First-principles data

- CdGa2Cl4 (No. 55): hybrid DFT (HSE06) calculated min. direct gap 3.40 eV, calculated E_gap with SO coupling 3.39 eV
- Y7OsBr12 (No. 148): r2SCAN+rVV10 shortest Y–Os distance 2.66 angstrom, shortest Y–Br distance 2.82 angstrom
- CsBaCo2Br8 (No. 2): r2SCAN+U+rVV10 shifted to the HSE06 gap refractive index (589 nm, 41° from c) 1.64, refractive index (589 nm, 56° from c) 1.79, refractive index at 589 nm for light polarized at 31° to a 2.19
- C5H5N5O (P21/c): r2SCAN+rVV10 2p-projected electron count per C site in the occupied bands 2.3, centre of gravity of the occupied C 2p states with respect to the top of the valence band -5.87 eV, 1s-projected electron count per H site in the occupied bands 0.5, centre of gravity of the occupied H 1s states with respect to the top of the valence band -7.24 eV, 2p-projected electron count per O site in the occupied bands 4.7, centre of gravity of the occupied O 2p states with respect to the top of the valence band -3.24 eV
- Co4ZnSi3 (No. 146): DFT (r2SCAN) volume 11.0 Å^3/atom
- Sr2Zn2As3 (C2/m): DFT (r2SCAN) elastic stiffness constant C44 43.2 GPa, elastic stiffness constant C55 38.2 GPa, elastic stiffness constant C66 29.2 GPa, elastic stiffness constant C15 -6.7 GPa, elastic stiffness constant C25 3.2 GPa, elastic stiffness constant C35 -6.0 GPa
- LiAgPdCl6 (No. 102): hybrid DFT (HSE06) calculated min. direct gap 1.14 eV, calculated E_gap with SO coupling 1.11 eV
- GaC5NH5I3 (P-1): r2SCAN+rVV10 shifted to the HSE06 gap index of refraction at 45° to the b-axis for a wavelength of 589 nm 1.87, refractive index at 589 nm for light polarized at 49° to a 1.91, refractive index (589 nm, 38° from c) 2.04
- CsCO (I4/mmm): r2SCAN + spin-orbit coupling r2SCAN band gap with spin-orbit coupling 2.98 eV
- CaCuAuP (P4/nmm): DFT (r2SCAN) bulk modulus K 78 GPa
- K2RhBr2Cl4 (I4/mmm): hybrid DFT (HSE06) calculated min. direct gap 0.59 eV
- BaMg2InGa (No. 107): DFT (r2SCAN) Ba 5d contribution to N(E_F) in states per eV per Ba atom 0.50, In 5s contribution to N(E_F) in states per eV per In atom 0.033, In 5p contribution to N(E_F) in states per eV per In atom 0.73, Ga 4s contribution to N(E_F) in states per eV per Ga atom 0.038, Ga 4p contribution to N(E_F) in states per eV per Ga atom 0.60
- β-silver iodate: r2SCAN+rVV10 linear pressure coefficient of E_g -10.9 meV/GPa, calculated band gap volume deformation potential 0.46 eV, calculated volume deformation potential of the minimum direct band gap 0.08 eV, bulk modulus (K) 41.9 GPa
- Y2ZrSb3 (No. 139), 121Sb Mössbauer spectroscopy: r2SCAN+rVV10 mean isomer shift δ with respect to InSb 1.52 mm/s
- TaVMoIr (No. 216): DFT (r2SCAN) d(log moment)/d(log volume) 5.86, bulk modulus (K) 253 GPa
- Na3MnCr2O6 (No. 12): r2SCAN+U effective mass of holes at 3° to the a-axis 14 mₑ, m_h* along b 16 mₑ
- KSrNpO4 (I4mm): r2SCAN shifted to the HSE06 gap static refractive index n(0) 1.86, electronic part of the relative permittivity (ε_el) 3.46, refractive index at 589 nm 1.90, long-wavelength birefringence 0.081, birefringence value (Δn) at λ = 589 nm 0.073, Abbe's number 27
- rhombohedral silver antimony telluride, 121Sb Mössbauer spectroscopy: r2SCAN+rVV10 δ(Sb) relative to InSb -5.97 mm/s, Sb quadrupole coupling constant 0.07 mm/s, electric field gradient V_zz at Sb -0.152 ×10²¹ V/m², EFG asymmetry parameter η at the Sb site 0.00
- Ba3Al2Se6 (No. 15): r2SCAN+rVV10 E_f -1.84 eV/atom
- TiNb2Mo (Fm-3m): DFT (r2SCAN) shortest Nb–Mo distance 2.81 angstrom, shortest Ti–Nb distance 2.81 angstrom
- Ta2CrRu5B2 (P4/mbm): DFT (r2SCAN) Cr NQCC (absolute value) 6.13 MHz, highest Cr NQR frequency 3.07 MHz, electric field gradient V_zz at B -0.17 ×10²¹ V/m², EFG asymmetry parameter η at the B site 0.95, B NQCC (absolute value) 0.172 MHz, highest B NQR frequency 0.098 MHz
- Nb12MoSn3 (No. 47): DFT (r2SCAN) electric field gradient V_zz at Mo -2.57 ×10²¹ V/m², EFG asymmetry parameter η at the Mo site 0.26, Mo NQCC (absolute value) 1.37 MHz, highest Mo NQR frequency 0.404 MHz
- CrW2TeO12 (No. 1): DFT (r2SCAN) bulk modulus K 65 GPa
- IrBi2 (No. 58): r2SCAN+rVV10 CIE 1976 lightness 76, redness (a*) -1, colour coordinate b* -3, colour coordinate C* (CIELAB) 3
- Ti5RhGa2 (No. 139): DFT (r2SCAN) bulk modulus K 138 GPa
- LiPuAsO (P4/nmm): DFT (r2SCAN) shortest Pu–O distance 2.31 angstrom, shortest Li–As distance 2.58 angstrom
- minrecordite (CaZn(CO3)2): DFT (r2SCAN) elastic stiffness constant C11 204 GPa, elastic stiffness constant C12 92.0 GPa, elastic stiffness constant C13 70.9 GPa, elastic stiffness constant C33 120 GPa, elastic stiffness constant C44 39.8 GPa, elastic stiffness constant C14 16.2 GPa
- Sc3Au4Ga4 (No. 71): DFT (r2SCAN) calculated E_g 0.00 eV
- NaInHfCl6 (No. 163): r2SCAN+rVV10 average QTAIM atomic volume of Na 9.1 Å^3, average QTAIM atomic volume of In 30.8 Å^3, average QTAIM atomic volume of Hf 11.5 Å^3, average QTAIM atomic volume of Cl 34.0 Å^3
- BiGaAl2Se6 (No. 15): r2SCAN shifted to the HSE06 gap + spin-orbit coupling calculated offset of the absorption onset above the band gap 0.01 eV, threshold energy for direct absorption of 10 per micrometer 2.19 eV, absorption coefficient at 589 nm from direct transitions 6.5 per μm, photovoltaic efficiency limit of a 0.5 μm film from direct optical transitions 22.9 %
- Rb2Sr(TeO3)2 (R-3m): r2SCAN shifted to the HSE06 gap n_o(589 nm) 1.86, real part of the refractive index for E ∥ c at 589 nm 1.70
- BaY2Si2S8 (No. 9): DFT (r2SCAN) average QTAIM atomic volume of Ba 26.9 Å^3, average QTAIM atomic volume of Y 15.3 Å^3, average QTAIM atomic volume of Si 5.4 Å^3, average QTAIM atomic volume of S 30.3 Å^3